derived from G0W0 from HSE06 predicts that ZnInSbSe in R3m has a one-shot GW bandgap correction ΔEg on top of HSE06 of 0.15 eV. BEEF-vdW gives MoFeP in Pnma (species: S, start: crystal) a negative of the reaction energy (−ΔEr) with solid S of 0.98 eV per S atom and a first-step mass gain due to S uptake of 35.1 %. r²SCAN predicts that YMnGe in Pnma has a site magnetic moment (max.) of 3.84 μB, a Js of 0.00 T, a magnitude of the spin polarization at the Fermi level of 0.00 % and an energy advantage of parallel spin alignment over the best alternative arrangement of -75 meV per magnetic atom. r²SCAN predicts that SmFe2Al (001) in Pmma has a surface energy γ of 0.99 J m⁻². r²SCAN gives Ta2Cr2C3 (0001) in R-3m a surface energy γ of 1.58 J m⁻². r2SCAN+rVV10 predicts that Ba2Bi2O2Te3 (20-1) in C2/m has an E_vac − E_VBM of 5.13 eV. In experiments on GaN (P63mc), the band gap is 3.39 eV (2H, 300 K). HSE06 gives wurtzite GaN in P63mc a computed VBM–CBM gap of 3.20 eV. r2SCAN+rVV10 gives CaMg2P2 in P-3m1 a magnetization M of 0.00 μB per atom. r²SCAN gives HfTaV4 in F-43m a volume per atom of 15.6 Å³/atom. r2SCAN+U gives BaV10O17 in C2/c (remark: the magnetic order is undecided) a magnetization M of 0.36 μB per atom. Experiment gives CuMoO4 (P-1) a formation enthalpy of -225 kcal/mol, or -1.63 eV/atom (298 K). r2SCAN+U predicts that copper molybdate-III has a formation energy per atom of -1.56 eV atom⁻¹. r²SCAN predicts that Pd5Al3 in Pbam has a formation energy per atom of -0.85 eV atom⁻¹. r2SCAN+U gives LiV4O10 in Pmn21 a formation energy per atom of -2.36 eV atom⁻¹. the RPA on formation and cohesion (on r2SCAN's orbitals) gives CaAsP2 in P-1 (remark: from grey As) an E_f (RPA) of -0.65 eV atom⁻¹. r²SCAN gives Nb2Fe3Co in P63/mmc a site magnetic moment (max.) of 2.62 μB, a Js of 1.27 T, a magnitude of the spin polarization at the Fermi level of 18 % and an energy advantage of parallel spin alignment over the best alternative arrangement of 4 meV per magnetic atom. r²SCAN predicts that C15 TaCo2 in Fd-3m has a rigidity modulus of 101 GPa and a Young's modulus (Y) of 264 GPa.